Computed values

Crystal	System	Theory	Remark	¹⁷O quadrupole coupling constant (C_Q) [MHz]
amorphous In-Ga-Zn oxide (In:Ga:Zn = 1:3:2)	O atom (bonded to 3 Ga; 2.89 Å from the defect) at an O vacancy (charge 0; the missing O was bonded to 1 In, 1 Ga and 2 Zn; nearest metals Ga at 1.5 Å, Zn at 1.5 Å, Zn at 2.3 Å, In at 2.7 Å and Ga at 3.4 Å)	LAK on r2SCAN geometries	such values missed their lab check; a learned potential made the glass	5.70